Simulation summary

crystal  space group  case  method  range of ¹¹⁹Sn Mössbauer isomer shifts across sites [mm/s]  ΔE_Q(¹¹⁹Sn) [mm/s]
YMgSn2  I-42m  element: Sn  r2SCAN  0.34  2.22